DFT results

crystal	space group	functional	remark	mixing energy relative to Li$_{2}$BaSiSSe$_{3}$ and Li$_{2}$BaSiSTe$_{3}$ in the Cm structure [meV/atom]
monoclinic Li$_{2}$BaSiSTeSe$_{2}$	Cm	HSE06	doubtful: it includes the strain energy of another functional's geometry	6.257